| Formula | Symmetry | System | Functional | Remark | Result |
|---|---|---|---|---|---|
| ordered In0.8Al0.2As | I-4m2 | start: r²SCAN | G₀W₀@r2SCAN | - | lowest direct E_g^QP (G0W0 from r2SCAN) 0.72 eV; lowest direct bandgap relative to the fundamental bandgap (one-shot GW from r2SCAN) 0.00 eV |
| BaFe4Sb12 | Im-3 | (100) face | r2SCAN | on the BaSb4 side of (100), O next to Ba, H to Ba and Sb | dissociative adsorption barrier of gas-phase H2O (r2SCAN) 0.36 eV; r2SCAN H2O* dissociation barrier 1.06 eV; r²SCAN transition state energy for dissociative chemisorption of H2O 0.36 eV |
| LiBC | P-6m2 | - | r2SCAN+rVV10 | - | compression modulus 160 GPa |
| Na9Ti3AlAs8 | P1 | - | HSE06 | - | calculated bandgap energy 0.9 eV |
| Mg5Cr7O16 | C222_1 | (110) face, on: anion, u: Cr 3 | r2SCAN+U with 3 eV on Cr | - | H adsorption energy at an anion site -2.31 eV |
| Ti15S28 | P312 | orbitals: S Ti | r2SCAN+rVV10 | - | S s contribution to the DOS at the Fermi level of the freestanding layer 1 %; monolayer S(p) PDOS fraction at E_F 16 %; Ti s contribution to the DOS at the Fermi level of the freestanding layer 1 %; Ti d contribution to the monolayer DOS at the Fermi level 79 % |
| NiPd3Si4 | C2/m | - | r2SCAN | - | shear modulus 53 GPa; Young's modulus E 144 GPa |
| Mo3Ge2Si4 | Immm | (010) face | r2SCAN | - | work function Φ 4.7 eV |
| La4GeS3 | I4/mmm | - | r2SCAN+rVV10 | - | area-weighted mean surface energy from the Wulff construction 0.83 J/m2; flatness of the Wulff construction 1; elongation ratio of the Wulff shape 1.04; ΔE_f (5 nm particle) -1.939 eV/atom |
| Y4PoTe5 | Pmc2_1 | - | r2SCAN+rVV10 | - | shear modulus 30 GPa; Young's modulus E 77 GPa |
| SrMg7Zn16N16 | P-3m1 | - | r2SCANh | - | calculated bandgap energy 1.3 eV |
| Cu3Al2 | Cmcm | - | r2SCAN | - | volume per atom 13 Å³/atom |
| Y2Si2O7 | C2 | - | r2SCAN+rVV10 | - | total magnetic moment per atom 0.0 μB per atom |
| MgTiPt2 | Pmmn | (211) surface | r2SCAN | - | surface energy σ 1.5 J/m2 |
| hexagonal close-packed Tc | - | spin polarization neglected | r2SCAN | - | ΔE_f 0.0 eV/atom |
| Li2CuPS4 | I-4 | substitutional Ni on the Cu site (NiCu) | the study of a defect (r2SCAN, against HSE06's band edges) | - | mid-gap defect formation energy in the most favourable chemical-potential limit 0.84 eV |
| Ca3Ga2As2S2 | R-3m | - | r2SCANh | - | calculated bandgap energy 1.5 eV |
| CsTaWN4 | P-3 | (0001) face | r2SCAN+rVV10 | may be polar | surface energy σ 0.6 J/m2 |
| (NO2)8(PClF5)(PF6)7 | Amm2 | - | DD-r2SCANH | - | calculated bandgap energy 7.3 eV |
| Ti2VN3 | Pnma | (101) face | r2SCAN | - | surface energy σ 1.8 J/m2 |
| SrHfF6 | Fm-3m | - | r2SCAN+U, scaled to measurement | - | r²SCAN+U emission energy E_em of Mn²⁺ 2.43 eV |
| Ag2Ta4O11 | R-3c | - | r2SCANh | - | ΔE_f -2.6 eV/atom |
| Ba4Zn3Al4Si16 | P-43n | - | r2SCAN | - | average formation energy E_f for a vacancy set 2.00 eV |
| stibnite-type BiSbSe3 | - | - | r2SCAN+D4 | - | volume per atom 28 Å³/atom |
| BaBeSi | P6_3/mmc | (10-13) face | r2SCAN+rVV10 | - | surface energy σ 0.9 J/m2 |
| Zn14AuHf13O42 | P1 | - | HSE06 | - | theoretical density 8.41 g/cm3; E_compound − E_competing phases 99 meV per atom |
| LiMnPd2 | Fm-3m | (110) face | r2SCAN | - | work function Φ 4.0 eV |
| CuAlGe2P4 | Pc | neutral Cu monovacancy (VCu) | r2SCAN | - | total magnetic moment change ΔM upon vacancy formation 0.00 Bohr magnetons |
| Zr3O3N2 | Cmcm | (110) surface | r2SCAN | - | surface energy σ 1.1 J/m2 |
| Sc8Ag4Ga3Sn | P4/mmm | (001) face | r2SCAN | - | surface energy σ 1.6 J/m2 |
| Ti2Co2GeTe | P-4m2 | - | r2SCAN | - | total magnetic moment per atom 0.0 μB per atom |
| La4Cu2Te3 | C2/m | - | r2SCAN | - | volume per atom 30 Å³/atom |